DFT results

crystal & case & functional & remark & result \\
\hline
lanthanum-doped tetragonal ZrO$_{2}$ (space group P42/nmc) with La on 12.5% of its cation sites and compensating vacancies on 3.12% of its O sites & in-plane cell vectors of the polar phase's (111) plane scaled by -2% biaxial strain, own orientation of lowest energy, one special quasi-random Zr$_{28}$La$_{4}$O$_{62}$ cell & LDA & the same calculation in r2SCAN+rVV10 missed its lab check; the tetragonal cell is distorted, and is tetragonal only on average & average low-frequency dielectric constant at constant strain 37.3; zero-frequency out-of-plane permittivity, strain-clamped, with the fourfold axis roughly 55° from the film normal 45.1; lowest principal low-frequency permittivity at constant strain, electronic plus ionic 23.5; intermediate principal static dielectric constant (strain-clamped) 32.2; highest principal component of the static clamped-strain permittivity 56.3 \\
TiO$_{2}$:Zr (rutile, 1 Zr_Ti in 8 f.u.) & commensurately strained (110) film on MoO$_{2}$, single Cm domain at 0 K, indexed on the ideal rutile cell with a ≤ b, fixed-strain boundary conditions & r²SCAN+rVV10 with PBEsol's Born charges and ε∞ & this method missed its lab check; for one orientation of the dopants; the cell is polar, so this may be a frozen ferroelectric's response; undoped rutile TiO2 comes out much too soft & avg. static dielectric constant κ 59.8; out-of-plane static dielectric constant 75.4; static dielectric constant along a 53.9; b-axis static dielectric constant 53.9; static permittivity parallel to the c axis 71.5 \\
tetragonal (P42/nmc) Hf0.5Zr0.5O2 with Se on 3.12% of the anion sites & stress-free, one quasi-random Hf16Zr16O62Se2 cell & GGA-PBEsol & the same calculation in r2SCAN+rVV10 missed its lab check; the tetragonal cell is distorted, and is tetragonal only on average; functionals disagree widely & average low-frequency dielectric constant at constant strain 47.9; lowest principal low-frequency permittivity at constant strain, electronic plus ionic 21.8; intermediate principal static dielectric constant (strain-clamped) 37.1; highest principal component of the static clamped-strain permittivity 84.8 \\
monoclinic P21/c phase of HfO$_{2}$ with 12.5% of its cations replaced by Y, one adjacent cation plane after another along the c axis of the polar phase, and 3.12% of its O atoms removed for charge neutrality & Hf$_{28}$Y$_{4}$O$_{62}$ supercell, cell shape and volume relaxed to zero stress & LDA & - & average low-frequency dielectric constant at constant strain 18.3; lowest principal low-frequency permittivity at constant strain, electronic plus ionic 15.8; intermediate principal static dielectric constant (strain-clamped) 18.5; highest principal component of the static clamped-strain permittivity 20.7 \\
ZrO$_{2}$ (monoclinic, P21/c) with an overall Y cation-site occupancy of 12.5%, a compensating O-site vacancy fraction of 3.12% and dopants filling in sequence consecutive cation planes parallel to the polar phase's ac plane & Zr$_{28}$Y$_{4}$O$_{62}$ supercell, cell shape and volume relaxed to zero stress & LDA & - & average low-frequency dielectric constant at constant strain 18.9; average ion-clamped dielectric constant ε$_{∞}$ 5.11; lowest principal low-frequency permittivity at constant strain, electronic plus ionic 16.2; intermediate principal static dielectric constant (strain-clamped) 19.8; highest principal component of the static clamped-strain permittivity 20.6 \\
yttrium-doped tetragonal Hf$_{0.5}$Zr$_{0.5}$O$_{2}$ (space group P42/nmc) with Y on 12.5% of its cation sites and compensating vacancies on 3.12% of its O sites & in-plane cell vectors of the polar phase's (111) plane scaled by +2% biaxial strain, own orientation of lowest energy, one special quasi-random Hf$_{14}$Zr$_{14}$Y$_{4}$O$_{62}$ cell & LDA & the same calculation in r2SCAN+rVV10 missed its lab check; the tetragonal cell is distorted, and is tetragonal only on average & average low-frequency dielectric constant at constant strain 31.1; zero-frequency out-of-plane permittivity, strain-clamped, with the fourfold axis roughly 55° from the film normal 23.5; lowest principal low-frequency permittivity at constant strain, electronic plus ionic 22.3; intermediate principal static dielectric constant (strain-clamped) 28.0; highest principal component of the static clamped-strain permittivity 42.9 \\
monoclinic (P21/c) Hf0.5Zr0.5O2 & clamped to the polar phase's (111) plane at 0% biaxial strain, in its own lowest orientation, one quasi-random Hf16Zr16O64 cell & LDA & not checked against measurements; the monoclinic phase is strongly distorted & average low-frequency dielectric constant at constant strain 23.5; low-frequency clamped dielectric constant normal to the film, long axis at about 55° and twofold axis at about 55° to the normal, normal within its acute angle 21.0; average ion-clamped dielectric constant ε$_{∞}$ 5.12; lowest principal low-frequency permittivity at constant strain, electronic plus ionic 16.2; intermediate principal static dielectric constant (strain-clamped) 22.5; highest principal component of the static clamped-strain permittivity 31.6 \\
rock-salt MgO with 2 Be for Mg in 16 formula units & one quasi-random cell, (111) film clamped to the lattice of VN, space group P1, pseudocubic axes a ≤ b ≤ c, single domain at 0 K and fixed strain & LDA & the same calculation in r2SCAN+rVV10 missed its lab check; r2SCAN+rVV10 misses the rise in permittivity seen in real (Be,Mg)O films & avg. static dielectric constant κ 9.99; out-of-plane static dielectric constant 9.60; static dielectric constant along a 10.7; b-axis static dielectric constant 9.55; static permittivity parallel to the c axis 9.78 \\
rutile TiO$_{2}$ with 2 Ti replaced by Al and 1 oxygen vacancy in a supercell of 16 formula units & lowest arrangement found, (110) film strained 50% of the way to the lattice of MoO2, space group Cm, the ideal rutile cell's axes a ≤ b, single domain at 0 K and fixed strain & LDA & the same calculation in r2SCAN+rVV10 missed its lab check; the rutile cell can't hold a distortion that may lower it; for one orientation of the dopants; the cell is polar, so this may be a frozen ferroelectric's response; undoped rutile TiO2 comes out much too soft & avg. static dielectric constant κ 133; out-of-plane static dielectric constant 53.9; static dielectric constant along a 94.3; b-axis static dielectric constant 94.3; static permittivity parallel to the c axis 209 \\
tetragonal (P42/nmc) Hf$_{0.75}$Zr$_{0.25}$O$_{2}$ with uncompensated O vacancies on 4.69% of the O sites & zero stress, one Hf$_{24}$Zr$_{8}$O$_{61}$ special quasirandom structure (SQS) & HSE06 & the same calculation in r2SCAN+rVV10 missed its lab check; functionals disagree widely & average low-frequency dielectric constant at constant strain 74.9; lowest principal low-frequency permittivity at constant strain, electronic plus ionic 18.0; intermediate principal static dielectric constant (strain-clamped) 98.9; highest principal component of the static clamped-strain permittivity 107.9 \\
polar orthorhombic (Pca21) Hf0.5Zr0.5O2 with Ti on 6.25% of the cation sites & (111) film at +1% biaxial strain, one quasi-random Hf15Zr15Ti2O64 cell & GGA-PBEsol & not checked against measurements & average low-frequency dielectric constant at constant strain 28.2; κ along the surface normal of the film (static, fixed strain) 26.7; average ion-clamped dielectric constant ε$_{∞}$ 5.45; ε$_{aa}$(0) at fixed strain, a being the long axis 23.9; static relative permittivity ε$_{r}$ along the b axis at constant strain 31.1; clamped static relative permittivity along the polar axis c 29.6 \\
anatase-phase TiO$_{2}$ with 1 Ti replaced by La and 1 O replaced by F in a cell of 16 formula units & lowest arrangement found, stress-free, space group Pm, the ideal anatase cell's axes a ≤ b, single domain at 0 K and fixed strain & r²SCAN+rVV10 with PBEsol's Born charges and ε∞ & this method missed its lab check; the cell is polar, so this may be a frozen ferroelectric's response & avg. static dielectric constant κ 42.4; static dielectric constant along a 52.1; b-axis static dielectric constant 49.4; static permittivity parallel to the c axis 25.7 \\
P42/nmc tetragonal ZrO$_{2}$ containing 6.25% lutetium and 6.25% tantalum on the metal sites & zero stress, one Zr$_{28}$Lu$_{2}$Ta$_{2}$O$_{64}$ special quasirandom structure (SQS) & LDA & the same calculation in r2SCAN+rVV10 missed its lab check & average low-frequency dielectric constant at constant strain 45.2; lowest principal low-frequency permittivity at constant strain, electronic plus ionic 23.7; intermediate principal static dielectric constant (strain-clamped) 51.9; highest principal component of the static clamped-strain permittivity 60.2 \\
P21/c-phase Hf$_{0.5}$Zr$_{0.5}$O$_{2}$ with 6.25% of the cation sites taken by Y and 3.12% of the anion sites taken by F & zero stress, one Hf$_{15}$Zr$_{15}$Y$_{2}$O$_{62}$F$_{2}$ special quasirandom structure (SQS) & r²SCAN & - & average low-frequency dielectric constant at constant strain 18.5; lowest principal low-frequency permittivity at constant strain, electronic plus ionic 15.6; intermediate principal static dielectric constant (strain-clamped) 19.1; highest principal component of the static clamped-strain permittivity 20.7 \\
TiO$_{2}$ (rutile) & (101) film strained 50% of the way to the lattice of IrO2, space group P21/c, the ideal rutile cell's axes, single domain at 0 K and fixed strain & r²SCAN+rVV10 with PBEsol's Born charges and ε∞ & this method missed its lab check; functionals disagree over twofold along one direction; undoped rutile TiO2 comes out much too soft & avg. static dielectric constant κ 280; out-of-plane static dielectric constant 357; static dielectric constant along a 264; b-axis static dielectric constant 206; static permittivity parallel to the c axis 369 \\
monoclinic P21/c ZrO$_{2}$ with 3.12% cation-site Ba doping and 1.56% of O sites vacant for charge compensation & zero stress, one Zr$_{31}$BaO$_{63}$ special quasirandom structure (SQS) & HSE06 & - & average low-frequency dielectric constant at constant strain 19.8; lowest principal low-frequency permittivity at constant strain, electronic plus ionic 16.8; intermediate principal static dielectric constant (strain-clamped) 20.9; highest principal component of the static clamped-strain permittivity 21.7 \\